Computed values

formula  space group  case  theory  theoretical bandgap [eV]
IrRh₅Al₈  P2/m  biaxially strained by -1.5% in the (001) plane  r²SCAN  0.0
Mn₂AgSnTe₄  I-42m  fixed Mn₂AgSnSe₄ cell  r²SCAN  0.0
Hg₂SnGeBi₃P  P1  -  r²SCAN  0.0
Mg₄ZrAg₅  P4/mmm  -  r2SCAN+rVV10  0.0
Rh₂Al₂Sn  P-3m1  fixed Rh₂In₂Sn cell  r2SCAN+SOC  0.0
BeCd₃Zn₆S₁₀  Pm  -  HSE06  2.7
Sr4CdS5  I4/mmm  -  HSE06  2.4
MgLaNi₂In₂  P-3m1  -  HSE06  0.0
Pb₂SeTe  -  two-dimensional crystal  GW (G₀W₀@r2SCAN)  1.8
C₇H₁₀Se₅  P1  -  B3LYP  2.8
MnPtCu₂  P4/mmm  at a pressure of 10 GPa  HISS  0.0
TaVSi₂As₂  P4mm  biaxially strained by +2.4% in the (110) plane  HSE06  0.0
cubic perovskite rubidium calcium hydride  -  biaxially strained by +0.8% in the (001) plane  HSE03  4.2
C₆H₆In₂F₂S₄  P-1  at a pressure of 1 GPa  HSE06+D3  4.2
W3Mo4  Fmm2  at 2 GPa  r²SCAN  0.0
TaMoAuAl₅  Pmm2  biaxially strained by +1% in the (100) plane  AM05  0.0
BeZn₄Se₅  I-4  fixed BeCd₄Se₅ cell  HSE06  2.0
Mo₂Re₂SSe₇  Cm  +1.6% [001] uniaxial strain, lateral dimensions fixed  r2SCAN+D3(BJ)  0.0
CaN₆  P2₁/m  -  r²SCAN  4.0
Ta₂Pd₂GeSi  Pmc2₁  -  HSE06  0.0
YS₂ (yttrium disulfide)  C2/m  fixed LuS₂ cell  revM11  7.8
Mg₄Sn₄TeSSe₆  Cm  fixed Mg₄Zn₄TeSSe₆ cell  PBEsol  0.3
AlSH  P-6m2  -  HSE06  0.0
HgCdTe₂  P6₃mc  -  PBE0  1.2